## low-density amorphous InGaZnO₄ (5.24 g/cm³), O atom (bonded to 1 In, 1 Ga and 1 Zn; 2.97 Å from the defect) at an O vacancy holding one H (charge +1; as H on metal; the missing O was bonded to 2 Ga and 1 Zn; nearest metals Ga at 1.7 Å, Zn at 1.8 Å, Ga at 2.8 Å, Zn at 3.4 Å and Ga at 3.7 Å)
r²SCAN results
remark: not checked against measurements; a learned potential made the glass; the structure isn't a minimum in HSE06; includes a lasting rearrangement of the glass; without the cell's charged background, about 0.2 eV higher per unit of positive charge; with the core hole its sign may differ
initial-state O 1s core-level binding energy shift relative to the O average in the defect-free film: 0.28 eV
change in the atom's initial-state O 1s binding energy on introducing the defect: 0.28 eV

## thermal ALD of Rh on Rh(111) from Rh(EtCp)(chd), then CH3CH2I, then H2, doses: 10 Pa for 2 s then 100 Pa for 10 s then 100 Pa for 10 s, with 5 s purges, chd: 1,3-cyclohexadiene
a mean-field microkinetic model on r2SCAN+rVV10//rev-vdW-DF2 (worse than guessing on published processes) results
remark: this model missed its lab check; the model has no sink for the precursor's carbon, so any that stays limits growth; the slab's lower magnetic state isn't used; no growth of Rh; that may be false, as this functional puts deposition too far uphill
net Rh loading per cycle at T = 100 °C: 0.00 atoms/nm²
net Rh loading per cycle at T = 200 °C: 0.064 atoms/nm²

## reaction Al(N(CH3)2)(CH3)* → Al(N(CH3)2)* + CH3* on Mo(321)
optB88-vdW//rev-vdW-DF2 results
remark: this method puts whole depositions too far uphill
ΔrE for separately adsorbed species: -0.66 eV

## quartz-type GeO₂, As substituting for O, atoms exchanged with reservoirs of the pure elements
r2SCAN with HSE06 band edges results
remark: not checked against measurements
formation energy (EF = Eg/2): 4.60 eV
most stable charge state with the Fermi level at midgap: 1 e

## Cl→Al substitution (Cl in place of Al) at the Σ3 (111)[11̄0] symmetric tilt GB in CsCl-structure NiAl, one impurity atom per 0.57 nm²
GGA-PBEsol results
remark: not checked against measurements
Rice-Wang ΔW_sep per solute, no solute migration to a better surface site after cleavage (< 0 embrittling): -3.16 eV

## 4H-CSi, B substituting for C, 4H polytype, charge +1, spin 1, on the quasi-cubic site of C, about Cs symmetry, nucleus: Si with 4 C at 1.88 to 1.90 Å, 3.21 Å from the atom with the most spin
DD-PBE0 on HSE06 geometries results
remark: the ground state is unsure; the isotropic part lacks core polarization
A_iso(²⁹Si): 5.46 MHz
²⁹Si dipolar hyperfine coupling T (A∥ = a_iso + 2T): 0.63 MHz

## wurtzite BeO [P6₃mc], Li substituting for Be, charge-state-specific ground-state geometry
HSEsol results
remark: not checked against measurements
(0/-1) defect level above the top of the valence band: 0.83 eV
pressure coefficient of the (0/-1) transition level relative to the valence band maximum: -2 meV/GPa
pressure coefficient of EC − ε(0/-1): 52 meV/GPa

## O vacancy at the 180° domain wall on (100) in polar orthorhombic (Pca2₁) Hf₀.₅Zr₀.₅O₂, cation layers stacked alternately along c, same tetragonal pattern and aligned polar layers across the wall, defect (q = +2) at nonpolar parent site (0.25, 0.25, 0.25), O site of coordination number 4, one defect for every 51 Å² of wall
LDA on r2SCAN+rVV10 geometries results
remark: not checked against measurements; the periodic cell distorts the wall's potential step; uncorrected for its images' field, which can attract the wall
absolute energy difference between the two domains: 0.070 eV

## Si(100)-(2×1), with one H on each dimer atom, etch step (*Si)2(*SiH)SiF + HF(g) + HF(g) → (*Si)2SiF2 + *SiH2 + HF(g) (HF breaking the Si-Si dimer bond, with a second HF as the proton's relay), 1.18 nm² cell
r2SCAN+rVV10 results
lower bound on the imaginary frequency of the transition state: 506 cm^-1

## amorphous Ga2O3, O atom (bonded to 3 Ga at 1.85 to 2.01 Å) (the lower in coupling of 2 such), defect-free, quenched sample 2
LAK on r2SCAN geometries results
remark: such values missed their lab check; a learned potential made the glass; the sign means little, as η is near 1
oxygen-17 quadrupolar coupling C_Q: 3.63 MHz

## GeH(SiH₃)F-SiH₃ + H₂O₂ reaction in water (Ge–Si bond oxidation, cluster model of SiGe), 1 M etchant, +3 explicit H2O, multi-step oxidation
ωB97M-V/C-PCM//B3LYP-D4 results
remark: this method missed its lab check
ΔG(separated reactants → reactant complex) at 25 °C: 23.3 kJ/mol
Gibbs free energy of the first intermediate (bond intact) relative to the separated reactants at 25 °C: 81.6 kJ/mol
Gibbs free energy of the second intermediate (bond cleaved, nothing in its place) relative to the separated reactants at 25 °C: 71.8 kJ/mol
Gibbs energy of the third transition state relative to the separated reactants (Ge-O forms, O-O breaks and 2 H transfers, 25 °C): 106.3 kJ/mol
free energy of the product complex with respect to the isolated reactants at 25 °C: -432.1 kJ/mol

## OH-terminated a-WO₃ (4.1 OH/nm²) as a model for tungsten native oxide, reaction [C5H13O2Si]* + Ru(tmm)(CO)3 → [C5H13O2Si]Ru(tmm)(CO)2* + CO (Ru(tmm)(CO)3 = tricarbonyl(trimethylenemethane)ruthenium) at a full inhibitor layer of trimethoxy(propyl)silane (bound by Si(nPr)(OMe)3 + H* → SiC5H13O2* + CH4O; 2.0 per nm²), lateral cell area: 1.46 nm²
optB88-vdW//r2SCAN+rVV10 results
remark: not checked against measurements; one patch of a glass that a learned potential made
ΔE, separated reactants → adsorbed products: 0.62 eV
reaction energy between isolated reactants and isolated products: 0.94 eV

## t-ZrO₂:La (P42/nmc) with 6.25% La on the cation sublattice and 1.56% charge-compensating V_O on the O sublattice, relaxed lattice parameters and positions (zero stress), one Zr₃₀La₂O₆₃ SQS, no configurational averaging
r2SCAN+rVV10 results
remark: not checked against measurements
short lattice constant of the pseudocubic cell: 5.120 Å
median of the three pseudocubic lattice parameters: 5.122 Å
longest pseudocubic lattice parameter: 5.221 Å

## amorphous TiO₂ film surface with an areal OH density of 4.1/nm², reaction O-H* + Hf(NMe2)4 → O-Hf(NMe2)3* + HNMe2 (Hf(NMe2)4 = tetrakis(dimethylamido)hafnium) at a full inhibitor layer of aniline (bound by aniline + OH* → C6H6N* + H2O; 2.7 per nm²), less one molecule per cell,, lateral cell area: 1.46 nm²
optB88-vdW//r2SCAN+rVV10 results
remark: not checked against measurements; one patch of a glass that a learned potential made
ΔE, separated reactants → adsorbed products: -3.36 eV

## a-InGaZnO (In:Ga:Zn = 2:1:3), O atom (bonded to 2 In and 2 Zn; 3.20 Å from the defect) at an O vacancy holding one H (charge -1; as H on metal; the missing O was bonded to 1 In and 2 Zn; nearest metals Zn at 1.9 Å, Zn at 2.2 Å, In at 2.4 Å, In at 2.8 Å and Zn at 3.1 Å)
r²SCAN results
remark: such values missed their lab check; a learned potential made the glass; it may ionize in a larger cell; metals trap two of the electrons, and in HSE06 such forms are almost never as stable as charge +1
oxygen-17 quadrupolar coupling C_Q: 3.73 MHz
η (EFG): 0.86

## O₄SiZr [I4₁/amd], La substituting for Zr, charge-state-specific ground-state geometry
HSE results
remark: not checked against measurements
relaxation volume in charge state +1 with the Fermi level at the valence band maximum: 18.8 Å³
relaxation volume of the defect with charge +1, electron chemical potential at the CBM: 23.2 Å³